DFT results

With LDA (VWN), we obtain for orthorhombic PbClI (space group Pnma) a conduction-band effective mass of 0.36 m0. With OFR2, we obtain for tetragonal AgNaIn2Te4 (space group I-42m) a conduction-band effective mass of 0.10 m0. Calculations on triclinic Cs4In4As3P (space group P1) with r2SCAN+SOC (remark: doubtful) yield a conduction-band effective mass of 0.30 m0. With TASK, we obtain for orthorhombic Cs6O2ClBr (space group Cmmm) a conduction-band effective mass of 0.43 m0. Calculations on tetragonal CuC4N6 (space group P4_2/mnm) (using the MnC4N6 cell parameters) with LDA (remark: doubtful) yield a conduction-band effective mass of 8.12 m0. Calculations on trigonal Bi2Te3 (space group P-3m1) (+2% biaxial strain parallel to (0001)) with r2SCAN+D3(BJ) yield a conduction-band effective mass of 0.13 m0. Measurements on unstrained Bi2Te3 (tetradymite, R-3m) find an electron mass of 0.58 m_e (density-of-states). Calculations on trigonal IrTeF (space group P3m1) with LDA (remark: doubtful: it relaxed to a cell whose proportions differ from the given one's by over 8%) yield a conduction-band effective mass of 1.12 m0. Calculations on tetragonal Hg2Zn5S7 (space group I-4m2) (-3% biaxial strain parallel to (001)) with r²SCAN yield a conduction-band effective mass of 0.19 m0. With PBEsol, we obtain for tetragonal CsSrBi (space group P4/nmm) (external pressure of 3 GPa) a conduction-band effective mass of 0.18 m0. With PBEsol, we obtain for tetragonal SrCu2O2 (space group I4_1/amd) (+3% biaxial strain parallel to (100)) a conduction-band effective mass of 0.32 m0. Calculations on monoclinic Al8PAs3Sb4 (space group C2) (-0.75% axial strain in the [010] direction) with optB88-vdW (remark: doubtful) yield a conduction-band effective mass of 0.34 m0. Calculations on orthorhombic Pb2ZnHgTe4 (space group Cmmm) with r²SCAN (remark: doubtful: the gap is so narrow that the bands may be inverted) yield a conduction-band effective mass of 0.18 m0. Calculations on triclinic C8H6F4 (space group P-1) with r2SCAN+D3(BJ) (remark: doubtful) yield a conduction-band effective mass of 2.33 m0. Calculations on trigonal CdZn2SeTe2 (space group P3m1) with r²SCAN yield a conduction-band effective mass of 0.11 m0. Calculations on monoclinic InNF (space group C2/m) with optB86b-vdW (remark: doubtful) yield a conduction-band effective mass of 1.63 m0. With LDA, we obtain for cubic SiBr4 (space group I-43m) (remark: doubtful) a conduction-band effective mass of 0.70 m0. With MVS, we obtain for trigonal CsKSn2As2 (space group P3m1) (remark: doubtful) a conduction-band effective mass of 0.15 m0. Calculations on tetragonal K2ZrI4Br2 (space group I4/m) with r²SCAN (remark: doubtful) yield a conduction-band effective mass of 1.36 m0. With PBEsol, we obtain for LaAlSiO (space group P63mc) (at 2.5 GPa) a conduction-band effective mass of 0.28 m0. Calculations on cubic MgBe3Te4 (space group P-43m) with PBEsol yield a conduction-band effective mass of 0.41 m0. Calculations on trigonal InSiO3 (space group P-31m) (-3% axial strain along [1-100] at fixed cross-section) with HSE06 yield a conduction-band effective mass of 0.36 m0. With r²SCAN, we obtain for 2H-BaNiO3 (space group P63/mmc) (-1% biaxial strain in the (11-20) plane) (remark: doubtful) a conduction-band effective mass of 1.48 m0. With SCAN+rVV10, we obtain for triclinic C22H32S4 (space group P-1) a conduction-band effective mass of 2.35 m0. Calculations on C6HF5O (space group Cc) (-2% uniaxial strain along [100]) with r2SCAN+D3(BJ) yield a conduction-band effective mass of 0.65 m0. With HSE06, we obtain for tetragonal MgHg2ZnTe4 (space group P-4m2) (+1% axial strain along [001] at fixed cross-section) a conduction-band effective mass of 0.08 m0. Calculations on orthorhombic YInGaN3 (space group Imm2) with PBEsol yield a conduction-band effective mass of 0.10 m0. Calculations on rhombohedral InAsF6 (space group R-3) with r²SCAN yield a conduction-band effective mass of 0.83 m0. With r²SCAN, we obtain for trigonal Pb5TaSb3O15 (space group P3m1) a conduction-band effective mass of 0.48 m0. With PBEsol, we obtain for tetragonal TiSiO4 (space group I4_1/a) (remark: doubtful) a conduction-band effective mass of 3.05 m0. Calculations on CsSnBiBr6 (space group P312) with HSE06 yield a conduction-band effective mass of 0.67 m0. With r²SCAN, we obtain for Pb4ZnS3Se2 (space group I4mm) a conduction-band effective mass of 0.24 m0. Calculations on FeSi2 (space group Cmce) (+1.5% biaxial strain in the (100) plane) with GLLB-SC yield a conduction-band effective mass of 3.89 m0.